## tetragonal LaBi₂O₄At [P4/mmm]
DFT-r2SCAN results
electron density of states mass: 0.22 m_e
effective density of conduction states at 300 K: 2.5e+18 per cm³
distance to the next conduction band: 1.80 eV
hole mass: 0.57 m_e
hole density of states mass: 2.7 m_e
effective density of valence states at 300 K: 1.1e+20 per cm³

## Ba8P4OF2 [I4/mmm]
r2SCAN+rVV10 results
electron density of states mass: 0.96 m_e
effective density of conduction states at 300 K: 2.3e+19 per cm³
distance to the next conduction band: 0.15 eV
hole mass: 0.59 m_e
hole density of states mass: 1.1 m_e
effective density of valence states at 300 K: 3e+19 per cm³

## rhombohedral Ag₇Hf₆F₃₁ [R3̄]
DFT-r2SCAN results
electron density of states mass: 0.64 m_e
effective density of conduction states at 300 K: 1.3e+19 per cm³
distance to the next conduction band: 1.33 eV
hole mass: 48 m_e
hole density of states mass: 26 m_e
effective density of valence states at 300 K: 3.4e+21 per cm³

## rhombohedral SrGe₇P₁₂ [R3̄]
DFT-r2SCAN results
electron density of states mass: 3.0 m_e
effective density of conduction states at 300 K: 1.3e+20 per cm³
distance to the next conduction band: 0.16 eV
hole mass: 0.61 m_e
hole density of states mass: 1.3 m_e
effective density of valence states at 300 K: 3.6e+19 per cm³

## Fr2EuCl4 [I4/mmm]
r2SCAN+rVV10 results
electron density of states mass: 0.27 m_e
effective density of conduction states at 300 K: 3.5e+18 per cm³
distance to the next conduction band of its spin: 0.31 eV
distance to the conduction bottom of the other spin: 0.05 eV
hole mass: 21 m_e
hole density of states mass: 16 m_e

## cubic perovskite BaPaO₃
DFT-r2SCAN results
electron density of states mass: 0.94 m_e
effective density of conduction states at 300 K: 2.3e+19 per cm³
distance to the next conduction band of its spin: 0.00 eV
hole density of states mass: 29 m_e
effective density of valence states at 300 K: 3.9e+21 per cm³

## Cs2RbKV2O7 [C2/m]
DFT-r2SCAN results
electron density of states mass: 3.6 m_e
effective density of conduction states at 300 K: 1.7e+20 per cm³
distance to the next conduction band: 0.10 eV
hole mass: 12 m_e
hole density of states mass: 14 m_e
effective density of valence states at 300 K: 1.3e+21 per cm³

## rhombohedral Gd₆IrO₁₂ [R3̄]
DFT-r2SCAN results
electron density of states mass: 11 m_e
effective density of conduction states at 300 K: 9.1e+20 per cm³
distance to the next conduction band of its spin: 0.01 eV
hole mass: 4.7 m_e
hole density of states mass: 12 m_e
effective density of valence states at 300 K: 1e+21 per cm³

## VF5 [Pnma]
r2SCAN+rVV10 results
electron density of states mass: 9.5 m_e
effective density of conduction states at 300 K: 7.3e+20 per cm³
distance to the next conduction band: 0.00 eV
hole mass: 17 m_e
hole density of states mass: 18 m_e
effective density of valence states at 300 K: 1.8e+21 per cm³

## triclinic Ca₂MgFe(CO₃)₄ [P1̄]
r2SCAN+U results
electron density of states mass: 2.6 m_e
effective density of conduction states at 300 K: 1e+20 per cm³
distance to the next conduction band of its spin: 0.14 eV
distance to the conduction bottom of the other spin: 0.73 eV
hole density of states mass: 18 m_e
effective density of valence states at 300 K: 2e+21 per cm³

## monoclinic Na₂ScMoO₄ [P2/m]
r2SCAN+U results
electron density of states mass: 3.8 m_e
effective density of conduction states at 300 K: 1.8e+20 per cm³
distance to the next conduction band of its spin: 0.03 eV
hole mass: 3.4 m_e
hole density of states mass: 4.4 m_e
effective density of valence states at 300 K: 2.3e+20 per cm³

## triclinic Na₂Ba₂UO₂S₄ [P1̄]
DFT-r2SCAN results
electron density of states mass: 22 m_e
effective density of conduction states at 300 K: 2.5e+21 per cm³
distance to the next conduction band: 0.21 eV
hole mass: 3.1 m_e
hole density of states mass: 3.5 m_e
effective density of valence states at 300 K: 1.7e+20 per cm³